DFT results

Calculations on AlGaN2 (space group R-3m) with PBEsol yield a min. optical phonon freq. at Γ (imag. as negative) of 197.2 cm⁻¹, a κ<sub>l</sub>,avg (300 K) of 17.63 W/m·K, a basal-plane (⊥ c) lattice thermal conductivity at T = 300 K of 17.59 W/m·K, a c-axis phonon thermal conductivity κ<sub>ph</sub> at T = 300 K of 17.71 W/m·K and an average κ<sub>L</sub> at 300 K (isotopically pure) of 17.74 W/m·K. Calculations on MoSi2-type Au2Al (space group I4/mmm) (+1% biaxial strain in the (001) plane) with PBEsol+SOC yield a min. optical phonon freq. at Γ (imag. as negative) of 94.04 cm⁻¹.